| Compound | Case | Functional | Remark | Result |
|---|---|---|---|---|
| a free-standing (100) film of 6 cation layers cut from monoclinic (P21/c) Hf0.5Zr0.5O2 | Hf and Zr in alternate planes, at -1.5% biaxial strain, bare | r2SCAN+rVV10 | not checked against measurements | cation-plane spacing d(1–2), numbered from the outermost plane, mean of top and bottom 2.244 Å; cation-plane spacing d(2–3), numbered from the outermost plane, mean of top and bottom 2.818 Å; cation-plane spacing d(3–4), numbered from the outermost plane, mean of top and bottom 2.281 Å |
| freestanding (110)-oriented ZrO₂ thin film 12 cation layers thick, cut from the ferroelectric orthorhombic Pca2_1 phase | c as the polar axis, unpassivated | r2SCAN+rVV10 | not checked against measurements | cation-plane spacing d(1–2), numbered from the outermost plane, mean of top and bottom 1.329 Å; cation-plane spacing d(2–3), numbered from the outermost plane, mean of top and bottom 2.207 Å; cation-plane spacing d(3–4), numbered from the outermost plane, mean of top and bottom 1.528 Å; cation-plane spacing d(4–5), numbered from the outermost plane, mean of top and bottom 2.088 Å; cation-plane spacing d(5–6), numbered from the outermost plane, mean of top and bottom 1.583 Å; cation-plane spacing d(6–7), numbered from the outermost plane, mean of top and bottom 2.066 Å |
| free-standing HfO₂ slab (parent phase: tetragonal P42/nmc, orientation: (100), cation layers: 3) | Miller indices referred to a 3.6 × 3.6 × 5.2 Å cell, clean surface | r2SCAN+rVV10 | not checked against measurements; the film left that phase as it relaxed, and what it became depends on the search | cation-plane spacing d(1–2), numbered from the outermost plane, mean of top and bottom 1.645 Å |